With BEEF-vdW, we obtain for BaLuSnS [Cmcm] (compare: mixture) a BEEF-vdW formation energy of -1.326 eV/atom, a standard deviation σ_BEEF of the formation energy E_f of 0.097 eV/atom, an ensemble error estimate for the energy with respect to the mixture of competing phases of 13 meV per atom and an ensemble probability of stability against decomposition into its competing phases of 0.0 %. With BEEF-vdW, we obtain for Hf2N2Po [P63/mmc, No. 194] (compare: mixture) a BEEF-vdW formation energy of -1.198 eV/atom, a standard deviation σ_BEEF of the formation energy E_f of 0.226 eV/atom, an ensemble error estimate for the energy with respect to the mixture of competing phases of 73 meV per atom and an ensemble probability of stability against decomposition into its competing phases of 6 %. With BEEF-vdW, we obtain for MgAgAs-type HfNiSn (compare: mixture) a BEEF-vdW formation energy of -0.563 eV/atom, a standard deviation σ_BEEF of the formation energy E_f of 0.109 eV/atom, an ensemble error estimate for the energy with respect to the mixture of competing phases of 71 meV per atom and an ensemble probability of stability against decomposition into its competing phases of 94 %. Calculations on Pr2ThPt2 [R-3] (compare: unasked) with BEEF-vdW yield a BEEF-vdW formation energy of -0.908 eV/atom and a standard deviation σ_BEEF of the formation energy E_f of 0.138 eV/atom.